DFT results

a-Al2O3 (7.2 OH/nm²), reaction [C2H2N3]H* + MoCl5 → [C2H2N3]MoCl4* + HCl at a full inhibitor layer of 1,2,4-triazole (bound by triazole + OH* → C2H2N3* + H2O; 2.7 per nm²), less one molecule per cell,, 1.11 nm² cell by r2SCAN+rVV10 (remark: an unconfirmed saddle; one patch of a glass that a learned potential made; the slab has a lower form) -> interatomic distance between the reacting hydrogen and chlorine atoms at the transition state 1.45 angstrom, interatomic distance between the reacting molybdenum and nitrogen atoms at the transition state 2.27 angstrom, interatomic distance between the reacting nitrogen and hydrogen atoms at the transition state 1.50 angstrom, interatomic distance between the reacting molybdenum and chlorine atoms at the transition state 2.67 angstrom
a-SiO2 (4.1 OH/nm²), reaction O-H* + HfCl4 → O-HfCl3* + HCl at a full inhibitor layer of butyl(dimethylamino)dimethylsilane (bound by SiMe2(nBu)(NMe2) + H* → SiC6H15* + C2H7N; 2.1 per nm²), 1.45 nm² cell by r2SCAN+rVV10 (remark: an unconfirmed saddle; one patch of a glass that a learned potential made; the slab has a lower form) -> interatomic distance between the reacting hydrogen and chlorine atoms at the transition state 1.38 angstrom, interatomic distance between the reacting hafnium and oxygen atoms at the transition state 2.04 angstrom, interatomic distance between the reacting oxygen and hydrogen atoms at the transition state 1.52 angstrom, interatomic distance between the reacting hafnium and chlorine atoms at the transition state 2.71 angstrom
a-HfO2 (6.7 OH/nm²), reaction O-H* + HfCl4 → O-HfCl3* + HCl at a full inhibitor layer of 3-hexyne (bound by hexyne + H* → C6H11*; 2.5 per nm²), less one molecule per cell,, 1.19 nm² cell by r2SCAN+rVV10 (remark: one patch of a glass that a learned potential made) -> interatomic distance between the reacting hydrogen and chlorine atoms at the transition state 1.47 angstrom, interatomic distance between the reacting hafnium and oxygen atoms at the transition state 1.97 angstrom, smallest of 3 reacting O–H interatomic distances at the saddle point 0.97 angstrom, d(O–H)_TS, longest of 3 reacting pairs 4.31 angstrom, interatomic distance between the reacting hafnium and chlorine atoms at the transition state 3.06 angstrom